1. monoclinic Ba2KNb2O9Ru (#10): r2SCAN shear modulus 110 GPa, Young's modulus 274 GPa
2. FeWO3F3 (R3): r2SCAN+U+rVV10 shear modulus 50 GPa, Young's modulus 104 GPa
3. orthorhombic B4MoY (#55): r2SCAN+rVV10 shear modulus 202 GPa, Young's modulus 466 GPa
4. RbF (Pm-3m): r2SCAN shear modulus 18 GPa, Young's modulus 46 GPa [experimental value: RbF (Fm-3m): shear modulus 12.7 GPa; RbF (NaCl structure, Fm-3m): Young's modulus 33.35 GPa (polycrystal, 298 K, Voigt-Reuss-Hill average of single-crystal constants, from single-crystal elastic constants)]
5. MgReN3 (P21): r2SCAN shear modulus 26 GPa, Young's modulus 68 GPa
6. orthorhombic Al5Mn8V11 (#65): r2SCAN shear modulus 84 GPa, Young's modulus 198 GPa
7. Mn3TiTc2O9 (Cc): r2SCAN+U shear modulus 83 GPa, Young's modulus 220 GPa
8. Sr7CoRh2 (Cmc21): r2SCAN shear modulus 12 GPa, Young's modulus 30 GPa
9. Cu3Co4O7 (P3m1): r2SCAN+U shear modulus 67 GPa, Young's modulus 178 GPa
10. orthorhombic CrMn3NaSe5 (#40): r2SCAN shear modulus 32 GPa, Young's modulus 82 GPa
11. orthorhombic Ni4O8RhTa (#71): r2SCAN+U shear modulus 66 GPa, Young's modulus 170 GPa
12. D019 Fe3Ge: r2SCAN shear modulus 56 GPa, Young's modulus 148 GPa
13. monoclinic Cl8HfMo (#3): r2SCAN+U+rVV10 shear modulus 8 GPa, Young's modulus 21 GPa
14. trigonal InRh3Sc2 (#164): r2SCAN shear modulus 73 GPa, Young's modulus 190 GPa
15. Sc4Zr5S9 (P-6m2): r2SCAN+rVV10 shear modulus 84 GPa, Young's modulus 207 GPa
16. tetragonal lithium indium ditelluride (#115): r2SCAN+rVV10 shear modulus 12 GPa, Young's modulus 32 GPa
17. orthorhombic B2Be3C (#62): r2SCAN shear modulus 165 GPa, Young's modulus 368 GPa
18. rhombohedral indium(II) selenide (#148): r2SCAN+rVV10 shear modulus 10 GPa, Young's modulus 26 GPa
19. rhombohedral strontium zirconium oxide (#166): r2SCAN shear modulus 21 GPa, Young's modulus 50 GPa [experimental value: SrZrO3 (perovskite, Pnma): Young's modulus 170 GPa]
20. rhombohedral AlGa2O6Sc (#146): r2SCAN shear modulus 102 GPa, Young's modulus 264 GPa
21. CsAgI2 (C2/c): r2SCAN shear modulus 4 GPa, Young's modulus 11 GPa
22. monoclinic O6TcTi2 (#12): r2SCAN shear modulus 63 GPa, Young's modulus 170 GPa
23. monoclinic Al2Ga2SiW2 (#12): r2SCAN shear modulus 110 GPa, Young's modulus 272 GPa
24. cubic Fe3Ge4Ni24Sb (#221): r2SCAN shear modulus 90 GPa, Young's modulus 235 GPa